First-principles data

[r²SCAN] Ni4Ga4Si4H [R3m, No. 160], no spin: formation energy from the elements = -0.2 eV/atom
[r²SCAN] Cu16Hg8Si7PoTe32 [P-42m]: formation energy from the elements = -0.1 eV/atom
[r²SCAN] PtCu3Be4 [Im-3m]: formation energy from the elements = -0.3 eV/atom
[r²SCAN] NaZr2N2Cl2 [R-3m, No. 166]: formation energy from the elements = -1.9 eV/atom
[r²SCAN+rVV10] AgI [F-43m]: formation energy from the elements = -0.2 eV/atom; vs measured: formation enthalpy -14.91 kcal/mol, or -0.3233 eV/atom (zinc blende (γ))
[r²SCAN+rVV10] Pd4Pt4Bi [I4/mmm, No. 139]: formation energy from the elements = -0.1 eV/atom
[r²SCAN] ZrTa2C2 [R-3m, No. 166]: formation energy from the elements = -0.8 eV/atom
[r²SCAN+rVV10] NiPt4Te8 [P3m1, No. 156]: formation energy from the elements = -0.3 eV/atom
[r²SCAN] Li60AgNb11O58(O2) [Pm, No. 6]: formation energy from the elements = -2.4 eV/atom
[r²SCAN] ordered Ba0.5Sr0.5Ge [Pmmn, No. 59]: formation energy from the elements = -0.7 eV/atom
[r²SCAN+rVV10] Ta11Pd20Hg8 [Immm, No. 71]: formation energy from the elements = -0.3 eV/atom
[r²SCAN+rVV10] Pd2Te3S [P-3m1]: formation energy from the elements = -0.3 eV/atom
[r²SCAN] Hf5BN3 [R-3m, No. 166]: formation energy from the elements = -1.4 eV/atom
[r²SCAN+U] CuCo11O11F [C2/m, No. 12]: formation energy from the elements = -1.2 eV/atom
[r²SCAN] Bi14Mo5O36 [C2, No. 5]: formation energy from the elements = -1.7 eV/atom
[r²SCAN] ordered W0.5Mo0.5O3 [P21/c, No. 14]: formation energy from the elements = -2.2 eV/atom
[r²SCAN] Zr30In5Bi18O [P-31m]: formation energy from the elements = -0.5 eV/atom
[GGA-PBEsol] Ti3Sn2N2 [R-3m, No. 166]: formation energy from the elements = -1.2 eV/atom
[r²SCAN] Sc5O2N3 [Immm, No. 71]: formation energy from the elements = -2.7 eV/atom
[r²SCAN+rVV10] Ba2N [R-3m, No. 166]: formation energy from the elements = -0.6 eV/atom
[r²SCAN+rVV10] ZnTeO3 [Pnma, No. 62]: formation energy from the elements = -1.3 eV/atom; vs measured: ZnTeO3 (amorphous): formation enthalpy -689.6 kJ/mol
[r²SCAN] AlTi4N3 [P63/mmc]: formation energy from the elements = -1.6 eV/atom
[r²SCAN+rVV10] Na7Mg8CdOF23 [P1]: formation energy from the elements = -3.5 eV/atom
[r²SCAN+rVV10] CaNb2Se4 [Pbcm, No. 57]: formation energy from the elements = -1.4 eV/atom
[r²SCAN] SrLaGaSnO6 [P21, No. 4]: formation energy from the elements = -2.7 eV/atom
[HSE06] ordered SrHf0.5Zr0.5O3 [P21/c, No. 14]: formation energy from the elements = -3.4 eV/atom
[r²SCAN+D4] Nb4S [P4/nmm]: formation energy from the elements = -0.5 eV/atom
[r²SCAN+rVV10] Cs2NaTaTe4 [I-42m, No. 121]: formation energy from the elements = -0.9 eV/atom
[r²SCAN] Co2ZnSi [P4/mmm]: formation energy from the elements = -0.3 eV/atom
[r²SCAN+rVV10] Ca4Sn3Te7 [R-3m, No. 166]: formation energy from the elements = -1.2 eV/atom
[r²SCAN] Ir2Al9 [P21/c, No. 14]: formation energy from the elements = -0.5 eV/atom
[r²SCAN] Ag8Ru8O27 [R3m]: formation energy from the elements = -0.7 eV/atom